Simulation summary

We ran DFT (r2SCAN) on O-deficient, Sc-doped monoclinic HfO2 (P21/c), 6.25% of cation sites holding Sc and 1.56% of O sites empty for charge neutrality (-2% biaxial strain relative to the polar phase's (001) plane, lowest-energy orientation for this phase, one Hf30Sc2O63 SQS cell) (remark: not checked against measurements) and found that its energy relative to the polar orthorhombic Pca2_1 film is -49.7 meV per formula unit.
We ran DFT (r2SCAN) on O-deficient, Zn-doped monoclinic Hf0.5Zr0.5O2 (P21/c), 3.12% of cation sites holding Zn and 1.56% of O sites empty for charge neutrality (+2% biaxial strain relative to the polar phase's (111) plane, lowest-energy orientation for this phase, one Zr16Hf15ZnO63 SQS cell) (remark: not checked against measurements) and found that its energy relative to the polar orthorhombic Pca2_1 film is -15.2 meV per formula unit.
When monoclinic (P21/c) ZrO2 with Lu on 6.25% of the cation sites and compensating vacancies on 1.56% of the O sites (clamped to the polar phase's (001) plane at +2% biaxial strain, in its own lowest orientation, one quasi-random Zr30Lu2O63 cell) is calculated with HSE06 on r²SCAN+rVV10 geometries (remark: not checked against measurements), the energy relative to the polar orthorhombic Pca2_1 film is -91.7 meV per formula unit.
When antipolar orthorhombic (Pbca) Hf0.5Zr0.5O2 with N on 3.12% of the anion sites and compensating vacancies on 1.56% of the O sites (clamped to the polar phase's (001) plane at -2% biaxial strain, in its own lowest orientation, one quasi-random Hf16Zr16O61N2 cell) is calculated with HSE06 on r²SCAN+rVV10 geometries (remark: not checked against measurements), the energy relative to the polar orthorhombic Pca2_1 film is -42.3 meV per formula unit.
We ran HSE06 on r²SCAN+rVV10 geometries on polar orthorhombic (Pca21) Hf0.5Zr0.5O2 with Ba on 6.25% of the cation sites and compensating vacancies on 3.12% of the O sites (clamped to the polar phase's (001) plane at 0% biaxial strain, in its own lowest orientation, one quasi-random Hf15Zr15Ba2O62 cell) (remark: not checked against measurements) and found that its energy relative to the polar orthorhombic Pca2_1 film is 0.0 meV per formula unit.
When Sc-doped antipolar orthorhombic Pbca HfO2 with 12.5% Sc on the cation sites and 3.12% charge-compensating O vacancies on the O sites (-2% biaxial strain relative to the polar phase's (111) plane, lowest-energy orientation for this phase, one Hf28Sc4O62 SQS cell) is calculated with r²SCAN+rVV10 (remark: not checked against measurements), the energy relative to the polar orthorhombic Pca2_1 film is -16.5 meV per formula unit.
We ran DFT (LDA) on tetragonal (P42/nmc) ZrO2 with Sn on 6.25% of the cation sites (clamped to the polar phase's (111) plane at 0% biaxial strain, in its own lowest orientation, one quasi-random Zr30Sn2O64 cell) (remark: the same calculation in r2SCAN+rVV10 missed its lab check) and found that its energy relative to the polar orthorhombic Pca2_1 film is 11.6 meV per formula unit.
When O-deficient, Sc-doped monoclinic Hf0.5Zr0.5O2 (P21/c), 12.5% of cation sites holding Sc and 3.12% of O sites empty for charge neutrality (-2% biaxial strain relative to the polar phase's (001) plane, lowest-energy orientation for this phase, one Hf14Zr14Sc4O62 SQS cell) is calculated with DFT-PBEsol (remark: not checked against measurements; the polar phase is strongly distorted), the energy relative to the polar orthorhombic Pca2_1 film is -26.6 meV per formula unit.
We ran DFT (LDA) on polar orthorhombic (Pca21) ZrO2 with La on 6.25% of the cation sites and compensating vacancies on 1.56% of the O sites (clamped to the polar phase's (111) plane at -1% biaxial strain, in its own lowest orientation, one quasi-random Zr30La2O63 cell) (remark: not checked against measurements) and found that its energy relative to the polar orthorhombic Pca2_1 film is 0.0 meV per formula unit.
We ran DFT (r2SCAN) on antipolar orthorhombic (Pbca) HfO2 with La on 12.5% of the cation sites and compensating vacancies on 3.12% of the O sites (clamped to the polar phase's (001) plane at +2% biaxial strain, in its own lowest orientation, one quasi-random Hf28La4O62 cell) (remark: not checked against measurements; the polar phase is strongly distorted) and found that its energy relative to the polar orthorhombic Pca2_1 film is -7.7 meV per formula unit.
We ran HSE06 on r²SCAN+rVV10 geometries on O-deficient orthorhombic Pca2_1 ZrO2 with uncompensated vacancies on 1.56% of the O sites (Zr32O63 cell, energetically most favorable orientation of this phase when held to the polar phase's (111) plane at 0% equibiaxial strain) (remark: not checked against measurements) and found that its energy relative to the polar orthorhombic Pca2_1 film is 0.0 meV per formula unit.
We ran r²SCAN+rVV10 on Y-doped antipolar orthorhombic Pbca ZrO2 with 12.5% Y on the cation sites and 3.12% charge-compensating O vacancies on the O sites (0% biaxial strain relative to the polar phase's (111) plane, lowest-energy orientation for this phase, one Zr28Y4O62 SQS cell) (remark: not checked against measurements; a more distorted form of the stress-free polar phase is lower) and found that its energy relative to the polar orthorhombic Pca2_1 film is -20.0 meV per formula unit.
We ran DFT-PBEsol on Ce-doped tetragonal Hf0.5Zr0.5O2 (P42/nmc) with 12.5% of the cation sites substituted (-2% biaxial strain relative to the polar phase's (001) plane, lowest-energy orientation for this phase, one Hf14Zr14Ce4O64 SQS cell) (remark: the same calculation in r2SCAN+rVV10 missed its lab check) and found that its energy relative to the polar orthorhombic Pca2_1 film is 10.6 meV per formula unit.
When t-ZrO2:Er (P42/nmc) with 6.25% Er on the cation sublattice and 1.56% charge-compensating V_O on the O sublattice (-2% biaxial strain relative to the polar phase's (001) plane, lowest-energy orientation for this phase, one Zr30Er2O63 SQS cell) is calculated with DFT-PBEsol (remark: the same calculation in r2SCAN+rVV10 missed its lab check), the energy relative to the polar orthorhombic Pca2_1 film is -14.0 meV per formula unit.
We ran r²SCAN+rVV10 on Hf0.5Zr0.5O2:Ba (Pca2₁, 3.12% cation-site substitution, 1.56% of O sites vacant for charge balance) (+3% biaxial strain relative to the polar phase's (111) plane, lowest-energy orientation for this phase, one Zr16Hf15BaO63 SQS cell) (remark: not checked against measurements) and found that its energy relative to the polar orthorhombic Pca2_1 film is 0.0 meV per formula unit.
When Ga-doped antipolar orthorhombic Pbca ZrO2 with 6.25% Ga on the cation sites and 1.56% charge-compensating O vacancies on the O sites (-1% biaxial strain relative to the polar phase's (111) plane, lowest-energy orientation for this phase, one Zr30Ga2O63 SQS cell) is calculated with HSE06 on r²SCAN+rVV10 geometries (remark: not checked against measurements; the polar phase is strongly distorted), the energy relative to the polar orthorhombic Pca2_1 film is 11.8 meV per formula unit.
We ran DFT-PBEsol on t-Hf0.5Zr0.5O2:Sr (P42/nmc) with 3.12% Sr on the cation sublattice and 1.56% charge-compensating V_O on the O sublattice (-2% biaxial strain relative to the polar phase's (001) plane, lowest-energy orientation for this phase, one Zr16Hf15SrO63 SQS cell) (remark: the same calculation in r2SCAN+rVV10 missed its lab check) and found that its energy relative to the polar orthorhombic Pca2_1 film is 30.9 meV per formula unit.
When antipolar orthorhombic (Pbca) ZrO2 with La on 6.25% of the cation sites and Nb on 6.25% of the cation sites (clamped to the polar phase's (001) plane at 0% biaxial strain, in its own lowest orientation, one quasi-random Zr28La2Nb2O64 cell) is calculated with DFT (LDA) (remark: not checked against measurements), the energy relative to the polar orthorhombic Pca2_1 film is -11.5 meV per formula unit.
We ran HSE06 on r²SCAN+rVV10 geometries on polar orthorhombic ZrO2 (space group Pca2₁) (epitaxially strained to the (011) plane of the polar phase at -2% biaxial strain, in its own lowest-energy orientation) (remark: not checked against measurements) and found that its energy relative to the polar orthorhombic Pca2_1 film is 0.0 meV per formula unit.
We ran DFT (LDA) on HfO2:Gd (Pca2₁, 6.25% cation-site substitution, 1.56% of O sites vacant for charge balance) (-2% biaxial strain relative to the polar phase's (111) plane, lowest-energy orientation for this phase, one Hf30Gd2O63 SQS cell) (remark: not checked against measurements) and found that its energy relative to the polar orthorhombic Pca2_1 film is -0.6 meV per formula unit.
When monoclinic P21/c Hf0.5Zr0.5O2 doped with 12.5% Ti on the cation sites (-2% biaxial strain relative to the polar phase's (001) plane, lowest-energy orientation for this phase, one Hf14Zr14Ti4O64 SQS cell) is calculated with HSE06 on r²SCAN+rVV10 geometries (remark: not checked against measurements), the energy relative to the polar orthorhombic Pca2_1 film is -60.6 meV per formula unit.
We ran r²SCAN+rVV10 on Ca-doped antipolar orthorhombic Pbca HfO2 with 6.25% Ca on the cation sites and 3.12% charge-compensating O vacancies on the O sites (+2% biaxial strain relative to the polar phase's (001) plane, lowest-energy orientation for this phase, one Hf30Ca2O62 SQS cell) (remark: not checked against measurements) and found that its energy relative to the polar orthorhombic Pca2_1 film is -36.7 meV per formula unit.
When Ti-doped tetragonal ZrO2 (P42/nmc) with 12.5% of the cation sites substituted (+2% biaxial strain relative to the polar phase's (111) plane, lowest-energy orientation for this phase, one Zr28Ti4O64 SQS cell) is calculated with DFT-PBEsol (remark: the same calculation in r2SCAN+rVV10 missed its lab check; the polar phase is strongly distorted; the tetragonal cell is distorted, and is tetragonal only on average), the energy relative to the polar orthorhombic Pca2_1 film is 0.3 meV per formula unit.
We ran DFT-PBEsol on Gd-doped antipolar orthorhombic Pbca ZrO2 with 12.5% Gd on the cation sites and 3.12% charge-compensating O vacancies on the O sites (+2% biaxial strain relative to the polar phase's (001) plane, lowest-energy orientation for this phase, one Zr28Gd4O62 SQS cell) (remark: not checked against measurements; a more distorted form of the stress-free polar phase is lower) and found that its energy relative to the polar orthorhombic Pca2_1 film is -23.5 meV per formula unit.
We ran r²SCAN+rVV10 on O-deficient, Mg-doped monoclinic Hf0.5Zr0.5O2 (P21/c), 3.12% of cation sites holding Mg and 1.56% of O sites empty for charge neutrality (+3% biaxial strain relative to the polar phase's (001) plane, lowest-energy orientation for this phase, one Zr16Hf15MgO63 SQS cell) (remark: not checked against measurements) and found that its energy relative to the polar orthorhombic Pca2_1 film is -101.5 meV per formula unit.
We ran DFT-PBEsol on Ga-doped antipolar orthorhombic Pbca Hf0.5Zr0.5O2 with 12.5% Ga on the cation sites and 3.12% charge-compensating O vacancies on the O sites (+2% biaxial strain relative to the polar phase's (111) plane, lowest-energy orientation for this phase, one Hf14Zr14Ga4O62 SQS cell) (remark: not checked against measurements; the polar phase is strongly distorted) and found that its energy relative to the polar orthorhombic Pca2_1 film is 39.6 meV per formula unit.
When Hf0.5Zr0.5O2:Y (Pca2₁, 12.5% cation-site substitution, 3.12% of O sites vacant for charge balance) (0% biaxial strain relative to the polar phase's (001) plane, lowest-energy orientation for this phase, one Hf14Zr14Y4O62 SQS cell) is calculated with DFT (r2SCAN) (remark: not checked against measurements), the energy relative to the polar orthorhombic Pca2_1 film is 0.0 meV per formula unit.
When yttrium and tantalum co-doped tetragonal-phase Hf0.5Zr0.5O2 (P42/nmc), at 6.25% and 6.25% of cation sites, respectively (-2% biaxial strain relative to the polar phase's (001) plane, lowest-energy orientation for this phase, one Hf14Zr14Y2Ta2O64 SQS cell) is calculated with DFT (LDA) (remark: the same calculation in r2SCAN+rVV10 missed its lab check), the energy relative to the polar orthorhombic Pca2_1 film is 11.6 meV per formula unit.
When lanthanum and niobium co-doped HfO2, antipolar orthorhombic phase (Pbca), at 6.25% and 6.25% of cation sites, respectively (-2% biaxial strain relative to the polar phase's (001) plane, lowest-energy orientation for this phase, one Hf28La2Nb2O64 SQS cell) is calculated with DFT (LDA) (remark: not checked against measurements), the energy relative to the polar orthorhombic Pca2_1 film is -46.3 meV per formula unit.
We ran r²SCAN+rVV10 on t-Hf0.5Zr0.5O2:Mg (P42/nmc) with 6.25% Mg on the cation sublattice and 3.12% charge-compensating V_O on the O sublattice (0% biaxial strain relative to the polar phase's (001) plane, lowest-energy orientation for this phase, one Hf15Zr15Mg2O62 SQS cell) (remark: this method missed its lab check) and found that its energy relative to the polar orthorhombic Pca2_1 film is 9.1 meV per formula unit.
When t-ZrO2:Mg (P42/nmc) with 6.25% Mg on the cation sublattice and 3.12% charge-compensating V_O on the O sublattice (0% biaxial strain relative to the polar phase's (001) plane, lowest-energy orientation for this phase, one Zr30Mg2O62 SQS cell) is calculated with DFT (r2SCAN) (remark: the same calculation in r2SCAN+rVV10 missed its lab check; the polar phase is strongly distorted), the energy relative to the polar orthorhombic Pca2_1 film is -3.7 meV per formula unit.
We ran DFT-PBEsol on t-HfO2:Er (P42/nmc) with 6.25% Er on the cation sublattice and 1.56% charge-compensating V_O on the O sublattice (-2% biaxial strain relative to the polar phase's (001) plane, lowest-energy orientation for this phase, one Hf30Er2O63 SQS cell) (remark: the same calculation in r2SCAN+rVV10 missed its lab check) and found that its energy relative to the polar orthorhombic Pca2_1 film is 30.7 meV per formula unit.